First-principles data

Task: estimate the DD-PBE0 on HSE06 geometries result for a hydrogen–magnesium defect pair (H_{i}–Mg_{Si}) in 4H-silicon carbide (4H polytype, charge +1, spin 1, on the quasi-cubic site of Si, about Cs symmetry, nucleus: Si with 4 C at 1.86 to 1.88 Å, 1.86 Å from the atom with the most spin, mean of 2 alike).
Answer: net spin on the atom (in its Voronoi cell) 0.005 electrons

Task: estimate the r2SCAN on HSE06 geometries result for a fluorine–zinc defect pair (F_{i}–Zn_{Si}) in Si (silicon) (charge +1, spin 1, about Cs symmetry, nucleus: Si with 4 Si at 2.34 to 2.36 Å, 6.81 Å from the atom with the most spin, mean of 2 alike) (remark: the ground state is unsure; not fully relaxed; sensitive to the k-mesh).
Answer: net spin on the atom (in its Voronoi cell) 0.035 electrons